First-principles data

compound	symmetry	theory	remark	magnetic moment [μB/atom]
InSbTe2	R-3m	r2SCAN+rVV10	-	0.00
calcium orthovanadate	C2/c	HSE06 hybrid DFT	-	0.00
Ca1 Hg1 O6 Ti2	P42/nmc	r2SCAN meta-GGA	-	0.00
SrNd3Te4	Pm-3m	DFT (PBEsol)	4f moments left out	0.00
ZnBiSb	P41212	r2SCAN+rVV10	-	0.00
CuRhO2	P3m1	r2SCAN+U	-	0.00
Ca2 Nb1 O6 Ti1	P21/c	r2SCAN+rVV10	the magnetic order is undecided	0.00
Nb2 Sn1 Ta1	P42/mmc	r2SCAN meta-GGA	-	0.00
Hf1 O6 Te2	P21	r2SCAN+rVV10	-	0.00
As4 Ge5 P25	P-1	r2SCAN+rVV10	-	0.00
α-arsenic telluride	-	r2SCAN+rVV10	-	0.00
SrSb4Te6I2	C2221	r2SCAN meta-GGA	-	0.00
HgAl2S2	P-6m2	r2SCAN+rVV10	-	0.00
C2 Y3	R-3m	r2SCAN meta-GGA	-	0.00
ScBr3	R-3c	DFT (PBEsol)	-	0.00
silicon disulfide	I-42d	HSE06 hybrid DFT	-	0.00
ordered Cd0.5Zn0.5As2	P41	r2SCAN+rVV10	-	0.00
B1 Li3 O1	R-3m	r2SCAN meta-GGA	-	0.00
Na3Li2CaNbNiAs4	P1	r2SCAN+rVV10	-	0.00
Br1 F1 N1 Y2	P-3m1	r2SCAN+D4	-	0.00
In1 O4 W1	P-3m1	r2SCAN meta-GGA	-	0.00
N5 Zr6	R-3m	r2SCAN meta-GGA	-	0.00
Ag1 La1 O2	R-3m	HSE06 hybrid DFT	-	0.00
ordered Cs2Mg0.5Zn2.5Te4	I222	r2SCAN meta-GGA	-	0.00